{"compound": "tetragonal Hf2Si", "space_group": "No. 140", "system": "[100] axis strained uniaxially by -1.5%", "method": "PBEsol", "cell volume per atom [Å3/atom]": 18.0}
{"compound": "rhombohedral Al3CoW2", "space_group": "No. 166", "system": "(0001) biaxial strain, ε = -1.5%", "method": "r2SCAN", "cell volume per atom [Å3/atom]": 13.2}
{"compound": "trigonal Ni2CoW2Si4", "space_group": "No. 156", "method": "HSE06", "cell volume per atom [Å3/atom]": 13.8}
{"compound": "cubic CoRu7", "space_group": "No. 225", "system": "(001) biaxial strain, ε = +0.8%", "method": "LDA", "cell volume per atom [Å3/atom]": 12.9}